Simulation summary

formula; space group; functional; average volume per atom [Å^3/atom]
BiGaSe2; No. 15; DFT (PBEsol); 25.3